Formula & Symmetry & Case & Theory & Remark & ε$_{s}$ \\
\hline
B2PAs & P-4m2 & at 16 GPa & LDA & doubtful & 9.7 \\
ordered BaSe$_{0.8}$Te$_{0.2}$ & I4/m & - & GGA-PBEsol & - & 14.2 \\